Calculated properties

GGA-PBEsol run on Ba2Al3InO8 (P3) (remark: doubtful: the cell and its end members may not have kept one structure) finished: energy of mixing from BaAl2O4 and BaIn2O4 in the P6322 structure = 9.176 meV/atom